Within r2SCAN with HSE06 band edges, the point defect C(O) in barium tetragermanate-type BaO9Si4 (P321) (on the 6g position, fractional coordinates 0.26, 0.74, 0.68) is found to have a number of unpaired electrons per defect of charge +2 of 0.00, a number of unpaired electrons per defect of charge +1 of 1, a number of unpaired electrons per defect of charge 0 of 0.00, a number of unpaired electrons per defect of charge -1 of 1 and a number of unpaired electrons per defect of charge -2 of 0.00.